Calculated properties

With r2SCAN, we obtain for trigonal ordered TaTe$_{1.5}$Se$_{0.5}$ (P-3m1, trigonal) (remark: doubtful: it includes the strain energy of another functional's geometry) an E$_{form}$ of -0.51 eV atom⁻¹.

Calculations on rhombohedral ordered Si$_{0.5}$Ge$_{0.5}$ (R3, rhombohedral) (at 5 GPa) with r2SCAN yield a volume change of -5.435 %.

With PBEsol, we obtain for tetragonal MgCd$_{2}$Zn$_{2}$Se$_{5}$ (I-4m2, tetragonal) a hole effective mass m$_{h}$* harmonically averaged over directions of 0.251 m₀, a VRH shear modulus G of 19.11 GPa, a Young's modulus E in the Hill approximation of 51.43 GPa, an elastic stiffness c11 of 86.74 GPa and an elastic stiffness c12 of 30.82 GPa.

With PET-OMAD-S (machine-learned potential), we obtain for orthorhombic Cd$_{3}$HgS$_{2}$Se$_{2}$ (Pmm2, orthorhombic) a bulk modulus K of 55 GPa.

Calculations on trigonal Hf$_{2}$ZrTaN$_{4}$ (P3m1, trigonal) with r2SCAN+SOC yield a cell volume per atom of 11.4 Å^3/atom.

Calculations on rhombohedral Lu$_{2}$S$_{3}$ (R-3, rhombohedral) with r2SCAN+rVV10 yield a cell volume per atom of 24.2 Å^3/atom.

Calculations on tetragonal Hf$_{2}$SnSb$_{3}$ (P-4m2, tetragonal) (+1.5% biaxial strain in the (100) plane) with PET-OMAD-S (machine-learned potential) yield a cell volume per atom of 23.6 Å^3/atom.

With optB86b-vdW, we obtain for tetragonal CdNbPt$_{2}$ (P4/mmm, tetragonal) a mean density of states in a window of roughly ±0.2 eV centred on E$_{F}$ of 0.417 states/eV per atom and a Fermi-surface average of v$_{F}$ of 6.127 10⁵ m/s.